Calculated properties

We ran r2SCAN on an In atom (bonded to 6 O; 3.72 Å from the defect) at an O vacancy (charge 0; the missing O was bonded to 3 In; nearest metals In at 1.7 Å, In at 1.8 Å, In at 2.2 Å, In at 3.2 Å and Ga at 3.6 Å) in amorphous InGaZnO_x (In/Ga/Zn molar ratio 3/1/1) (remark: such values missed their lab check, which had only other elements; a learned potential made the glass) and found that its quadrupole coupling C_Q of ¹¹⁵In is -276 MHz and its field-gradient asymmetry η is 0.29.
We ran LAK on r2SCAN geometries on an In atom (bonded to 5 O; 3.54 Å from the defect) at an O vacancy (charge +2; the missing O was bonded to 3 In and 1 Ga; nearest metals In at 2.0 Å, In at 2.2 Å, Ga at 2.8 Å, In at 2.8 Å and In at 3.5 Å) in amorphous InGaZnO4 (cooled at 270 K/ps) (remark: such values missed their lab check, which had only other elements; a learned potential made the glass; the structure isn't a minimum in HSE06; includes a lasting rearrangement of the glass) and found that its quadrupole coupling C_Q of ¹¹⁵In is 144 MHz.
We ran r2SCAN with semicore states on an In atom (bonded to 6 O at 2.12 to 2.37 Å) in amorphous InZnO_x (In/Zn = 2/1) (defect-free, quenched sample 2) (remark: such values missed their lab check, which had only other elements; a learned potential made the glass) and found that its quadrupole coupling C_Q of ¹¹⁵In is 264 MHz.
When an In atom (bonded to 6 O at 2.18 to 2.35 Å) in amorphous In-Ga-Zn oxide (In:Ga:Zn = 3:1:2) (defect-free, quenched sample 6) is calculated with r2SCAN (remark: such values missed their lab check, which had only other elements; a learned potential made the glass), the quadrupole coupling C_Q of ¹¹⁵In is 185 MHz and the field-gradient asymmetry η is 0.63.
When an In atom (bonded to 5 O at 2.05 to 2.32 Å) in a-In2O3 (defect-free, quenched sample 2) is calculated with LAK on r2SCAN geometries (remark: such values missed their lab check, which had only other elements; a learned potential made the glass; the sign means little, as η is near 1), the quadrupole coupling C_Q of ¹¹⁵In is 309 MHz.
When an In atom (bonded to 5 O; 3.85 Å from the defect) at interstitial H (charge -1; as H on metal; nearest metals In at 1.9 Å, In at 2.1 Å, In at 2.9 Å, In at 3.0 Å and Zn at 3.4 Å) in amorphous InGaZnO_x (In/Ga/Zn molar ratio 4/1/1) is calculated with HSE06 on r2SCAN geometries (remark: such values missed their lab check, which had only other elements; a learned potential made the glass; usually not the lowest form at this charge), the quadrupole coupling C_Q of ¹¹⁵In is -149 MHz.
When an In atom (bonded to 5 O at 2.07 to 2.31 Å) in amorphous In-Ga-Zn oxide (In:Ga:Zn = 2:2:1) (defect-free, quenched sample 1) is calculated with r2SCAN with semicore states (remark: such values missed their lab check, which had only other elements; a learned potential made the glass), the quadrupole coupling C_Q of ¹¹⁵In is -237 MHz.
When an In atom (bonded to 5 O and 1 H; to 5 O without the defect; 1.94 Å from the defect) at an O vacancy holding one H (charge +1; as H on metal; the missing O was bonded to 1 In, 2 Ga and 1 Zn; nearest metals Zn at 1.9 Å, In at 2.0 Å, Ga at 2.4 Å, Ga at 2.9 Å and Ga at 3.2 Å) in amorphous InGaZnO_x (In/Ga/Zn molar ratio 1/2/1) is calculated with LAK on r2SCAN geometries (remark: such values missed their lab check, which had only other elements; a learned potential made the glass; includes a lasting rearrangement of the glass; the sign means little, as η is near 1), the quadrupole coupling C_Q of ¹¹⁵In is -92 MHz.
We ran r2SCAN on an In atom (bonded to 5 O; 2.87 Å from the defect) at an O vacancy holding two H (charge 0; as two H on metals; the missing O was bonded to 3 In and 1 Zn; nearest metals In at 2.1 Å, In at 2.2 Å, Zn at 2.3 Å, In at 3.1 Å and In at 3.2 Å) in amorphous In-Ga-Zn oxide (In:Ga:Zn = 10:1:1) (remark: such values missed their lab check, which had only other elements; a learned potential made the glass) and found that its quadrupole coupling C_Q of ¹¹⁵In is 264 MHz and its field-gradient asymmetry η is 0.34.
We ran HSE06 on r2SCAN geometries on an In atom (bonded to 5 O; 2.88 Å from the defect) at an O vacancy holding two H (charge +2; as one H on metal and a hydroxyl; the missing O was bonded to 3 In; nearest metals In at 2.1 Å, In at 2.2 Å, In at 2.9 Å, Zn at 3.5 Å and In at 3.6 Å) in amorphous InZnO_x (In/Zn = 1/5) (remark: such values missed their lab check, which had only other elements; a learned potential made the glass) and found that its quadrupole coupling C_Q of ¹¹⁵In is 287 MHz.
We ran LAK on r2SCAN geometries on an In atom (bonded to 5 O; 2.95 Å from the defect) at an O vacancy holding two H (charge +2; as one H on metal and a hydroxyl; the missing O was bonded to 1 In, 1 Ga and 2 Zn; nearest metals Ga at 1.7 Å, Zn at 2.1 Å, Zn at 2.3 Å, In at 2.8 Å and Ga at 3.5 Å) in amorphous InGaZnO_x (In/Ga/Zn molar ratio 1/3/2) (remark: such values missed their lab check, which had only other elements; a learned potential made the glass) and found that its quadrupole coupling C_Q of ¹¹⁵In is -293 MHz.
We ran HSE06 on r2SCAN geometries on an In atom (bonded to 4 O; to 5 O without the defect; 2.32 Å from the defect) at an O vacancy (charge 0; the missing O was bonded to 1 In, 1 Ga and 1 Zn; nearest metals Ga at 1.6 Å, Zn at 1.7 Å, In at 2.3 Å, In at 3.0 Å and Zn at 3.1 Å) in amorphous In-Ga-Zn oxide (In:Ga:Zn = 4:2:3) (remark: such values missed their lab check, which had only other elements; a learned potential made the glass) and found that its quadrupole coupling C_Q of ¹¹⁵In is 226 MHz.
When an In atom (bonded to 5 O; 2.67 Å from the defect) at an O vacancy holding two H (charge +2; as one H on metal and a hydroxyl; the missing O was bonded to 1 In and 2 Zn; nearest metals Zn at 1.9 Å, In at 2.2 Å, Zn at 2.4 Å, In at 3.1 Å and Zn at 3.6 Å) in amorphous InGaZnO_x (In/Ga/Zn molar ratio 2/1/3) is calculated with LAK on r2SCAN geometries (remark: such values missed their lab check, which had only other elements; a learned potential made the glass), the quadrupole coupling C_Q of ¹¹⁵In is 194 MHz.
When an In atom (bonded to 6 O; 3.17 Å from the defect) at interstitial H (charge +1; as a hydroxyl; nearest metals In at 2.6 Å, In at 2.7 Å, In at 2.8 Å, In at 2.9 Å and In at 3.0 Å) in amorphous In-Ga oxide (In:Ga = 3:1) is calculated with HSE06 on r2SCAN geometries (remark: such values missed their lab check, which had only other elements; a learned potential made the glass; includes a lasting rearrangement of the glass), the quadrupole coupling C_Q of ¹¹⁵In is 185 MHz.
When an In atom (bonded to 5 O; to 6 O without the defect; 2.03 Å from the defect) at an O vacancy (charge 0; the missing O was bonded to 2 In and 1 Ga; nearest metals Ga at 1.7 Å, In at 1.9 Å, In at 2.0 Å, Ga at 3.7 Å and In at 3.7 Å) in amorphous InGaO_x (In/Ga = 1/1) is calculated with r2SCAN (remark: such values missed their lab check, which had only other elements; a learned potential made the glass; the structure isn't a minimum in HSE06), the quadrupole coupling C_Q of ¹¹⁵In is 64 MHz and the field-gradient asymmetry η is 0.19.
When an In atom (bonded to 5 O at 2.05 to 2.44 Å) in amorphous InGaZnO_x (In/Ga/Zn molar ratio 5/1/6) (defect-free, quenched sample 2) is calculated with r2SCAN (remark: such values missed their lab check, which had only other elements; a learned potential made the glass), the quadrupole coupling C_Q of ¹¹⁵In is 256 MHz and the field-gradient asymmetry η is 0.43.